(213)-oriented tetragonal Ac1 Pt2 Sn2 surface (I4/mmm, #139) / r2SCAN meta-GGA / specific surface energy 0.95 J m⁻²
(331)-oriented fluorite-type CoSi2 surface, no spin / GGA-PBE / specific surface energy 1.64 J m⁻²